4H-SiC (P63mc), started as P63mc by PBE → energy per atom referenced to the R3m structure -0.06 meV/atom